DFT results

Q: What does r2SCAN give for the lanthanum rhodium oxide LaRh2O6 in P-31m, No. 162?
A: The distance between the nearest rhodium and oxygen atoms is 1.96 Å and the distance between the nearest lanthanum and oxygen atoms is 2.43 Å.

Task: estimate the r2SCAN+rVV10 result for Rb2PdI2Br4 in I4/mmm, No. 139.
Answer: hole eff. mass (ab plane) 1.1 mₑ and mh* along c 0.98 mₑ